DFT results

r2SCAN + SOC run on hexagonal InSe2Ta (space group P-6m2), r2SCAN lattice parameters and atomic positions (remark: the lattice has imaginary phonons at 295 K in one or more functionals) finished: ρ₀λ product along a (constant mean free path approximation) = 19.0 ×10⁻¹⁶ Ω m², ρ₀λ product along c (constant mean free path approximation) = 35.9 ×10⁻¹⁶ Ω m², ratio λ/⟨σ⟩ of mean free path to direction-averaged conductivity (constant λ) = 22.6 ×10⁻¹⁶ Ω m²
PBEsol on r2SCAN+rVV10 geometries run on VN(001)/P4mm-KNbO3(001)/VN(001) capacitor under short-circuit boundary conditions, 17 cation planes thick, ending in NbO2, rock-salt VN strained to fit the film, abrupt single-domain model (remark: not checked against measurements; sensitive to the k-mesh; carriers spilled into the film in r2SCAN+rVV10, so barriers and fields reflect a pinned band edge, not the interface) finished: internal electric field along the film normal (positive along the polarization) = -0.1 MV/cm
B2GP-PLYP-D3(BJ)//ωB97X-D3(BJ) run on gaseous Pd(CO)2, name: dicarbonylpalladium (remark: not checked against measurements) finished: vertical ionisation energy (VIE) = 8.75 eV, adiabatic ionization energy = 8.63 eV, electron affinity (vertical) = 0.30 eV, adiabatic electron affinity = 0.48 eV, anion vertical electron detachment energy (VEDE) = 0.57 eV
TASK run on O_i near the a-Al2O3/bixbyite In2O3(001) interface, distance to interface 2 = 1.9 Å, in a-Al2O3, local coordination 2 Al + 1 In at q = +2, 4 Al at q = -2 (remark: one site in one model; shallow levels aren't counted; the defect moves or rebonds away from this site; its depth differs with its charge) finished: most stable charge state for E_F at the bixbyite In2O3 VBM = 1 e, equilibrium charge state (E_F at the CBM of bixbyite-type In2O3) = -2 e
rev-vdW-DF2//r2SCAN+rVV10 run on otherwise clean Ge(001)-2×1 at ε∥ = −3.0%, reaction H* + H* → H2(g) (recombinative desorption) at the two atoms of one dimer (Ge-H and Ge-H), periodic surface cell, 2.41 nm² (remark: r2SCAN+rVV10 missed its lab check on barriers; a higher saddle may lie on the way; other bonds change too; the surface rearranged as it relaxed) finished: E_act = 1.69 eV, reverse activation energy from the adsorbed products = 0.98 eV
scalar-relativistic r2SCAN run on pair of neutral Ga and Hf atoms in vacuum, unrestricted formalism, lowest electronic state obtained finished: ⟨S²⟩ at 2.4 Å = 3.80
HSE06 run on low-density a-InGaZnO4 (4.75 g/cm³) with interstitial H, model 1 (168 atoms/cell) (remark: a learned potential made the glass; not checked against measurements; the RPA puts such levels lower in energy) finished: (+1/-1) CTL below the CBM (minimum-energy site for each charge, hydridic H only at -1) = -0.44 eV, E_CBM − ε(+1/-1), each charge state in its own ground-state site = -0.16 eV
CCSD(T)//PBE0-D3(BJ) run on the gas-phase reaction BMe2(dmae) → BMe2 + dmae, dmae: 2-dimethylaminoethoxo (remark: not checked against measurements) finished: reaction enthalpy for bond cleavage at 298 K = 597.4 kJ/mol
harmonic transition-state theory on optB88-vdW//rev-vdW-DF2 run on surface decomposition of SiH3N(CH3)2* to SiH2N(CH3)2* + H* on the Si termination of CoSi2(111) (remark: the same calculation in rev-vdW-DF2 missed its lab check on barriers; the saddle is mainly another motion than the bond's breaking) finished: lg(k_fwd/s⁻¹) at 200 °C = 7.7, lg(k_fwd/s⁻¹) at 300 °C = 8.6, lg(k_fwd/s⁻¹) at 400 °C = 9.2, 300 °C reverse rate constant per site at unit coverages, log10(k/s⁻¹) = 0.4, reactive sticking coefficient at 300 °C (log10) = -1.2
optB88-vdW//rev-vdW-DF2 run on elementary step MoO(OH)Cl2(ads) + H(ads) → MoOCl2(ads) + H2O(ads) on tetragonal MoSi2(112) with Si termination (remark: this method puts whole depositions too far uphill) finished: reaction energy at infinite separation of the adsorbed species = 0.95 eV
ωB97X-D3(BJ) run on gaseous RuH(CO)3, name: tricarbonylhydridoruthenium finished: E_ZPE = 0.864 eV, harmonic wavenumber of the lowest-frequency vibration = 73 cm⁻¹, highest harmonic vibrational frequency = 2223 cm⁻¹
CCSD(T) with measured sublimation enthalpies and rev-vdW-DF2's formation energy of the solid run on reaction TaBr5(g) + Si2Cl6(g) + 11/2 H2(g) → TaSi2(s) + 5 HBr(g) + 6 HCl(g) finished: reaction enthalpy ΔH at T = 298 K = 6.12 eV